DFT results

the learned potential PET-MAD, at its own relaxed structure and not DFT's run on MgInZrN3 [Cmcm, orthorhombic] finished: volume in a learned potential, at its own relaxed structure = 15.99 Å³ per atom, formation energy in a learned potential, at its own relaxed structures = -0.418 eV per atom, energy above rivals in a learned potential, at its own relaxed structures = 706 meV per atom
r²SCAN run on PtSc2O5 [C2/c], no spin finished: calculated band gap = 1.87 eV
r2SCAN+rVV10 run on CoGaTaS5 [P3m1, trigonal] finished: formation energy = -0.82 eV per atom
r²SCAN run on vanadium(V) oxide arsenate [P1, triclinic] finished: magnetic moment = 0.00 μB per atom
r2SCAN+U run on Cu5FeSc2Ga3AlO13 [P3m1] finished: largest atomic moment = 4.01 μB, lead of parallel spins over the best other order = -9 meV per magnetic atom
r²SCAN run on Be7BP3 [R3m, rhombohedral] finished: formation energy = -0.18 eV per atom
r2SCAN+U run on nickel gallium oxide [Imma, orthorhombic] finished: density = 6.16 g/cm³
HSE run on Be6P3N [P-1] finished: calculated least direct gap = 1.81 eV
r²SCAN run on BaNiAlSi2 [P-3m1, trigonal] finished: formation energy = -0.52 eV per atom
r2SCAN+U run on MnGa3O6 [Ibca, orthorhombic] finished: formation energy = -2.11 eV per atom
r²SCAN run on Ca5MgFe4(CO2)2(CO3)12 [P-1, triclinic] finished: formation energy = -1.88 eV per atom
r²SCAN run on Ta4CoN2 [Cmcm, orthorhombic] finished: largest atomic moment = 1.04 μB, magnetisation = 0.00 T, size of the spin polarisation at Fermi level = 0.00 %, lead of parallel spins over the best other order = -12 meV per magnetic atom
GGA-PBEsol run on Li2GaGe [P-3m1, trigonal], (01-12)-oriented surface finished: work function = 3.40 eV
r²SCAN run on Sr3CaH6F2 [Pm, monoclinic] finished: calculated band gap = 4.13 eV
HSE run on GaV2O4 [I-4m2] finished: calculated least direct gap = 1.07 eV, density = 5.37 g/cm³, energy above competing phases = -12 meV/atom
r²SCAN run on Bi3ZrIr4O14 [R-3m, rhombohedral] finished: bulk modulus = 218 GPa
optB86b-vdW run on SbBrCl3 [P1, triclinic] finished: magnetic moment = 0.00 μB per atom
r²SCAN run on LiSbN2 [R-3m], (10-14) surface finished: surface energy = 1.03 J/m²
r²SCAN run on NbCr4Al8 [I4/mmm] finished: volume = 15.0 Å³ per atom
r²SCAN run on cesium silicofluoride [Fm-3m, cubic], (110)-oriented surface finished: surface energy = 0.19 J/m²
r²SCAN run on HfAuGeAs [P4/nmm] finished: magnetic moment = 0.00 μB per atom
r²SCAN run on TiBN2 [P21, monoclinic] finished: formation energy = -1.57 eV per atom
HSE run on trizinc diphosphate [Aea2, orthorhombic] finished: calculated least direct gap = 5.51 eV
r²SCAN run on TiMoN2 [P63/mmc, hexagonal] finished: density = 7.33 g/cm³, cohesive energy = 6.01 eV/atom, states at Fermi level = 0.689 per eV per atom